Simulation summary

crystal; symmetry; system; functional; remark; equilibrium activation energy of diffusion by Os vacancies, from its most stable site (Os-rich) [eV]; equilibrium activation energy of diffusion by Al vacancies, from its most stable site (Os-rich) [eV]; equilibrium activation energy of diffusion by Os vacancies, from its most stable site (Al-rich) [eV]; equilibrium activation energy of diffusion by Al vacancies, from its most stable site (Al-rich) [eV]
OsAl; Pm-3m, #221; solute Sb atoms, element-rich limits at μ_i = μ_i(pure element) or where a vacancy formation energy reaches zero, other compounds neglected; PBEsol on r2SCAN geometries; "the same calculation in r2SCAN missed its lab check; this route is in doubt"; 4.97; 5.89; 3.63; 7.37